- BiSbTe3 (R3m): PBE+D3(BJ) total energy with respect to the R-3m configuration with 0% unlike-atom pairs 0.609 meV per atom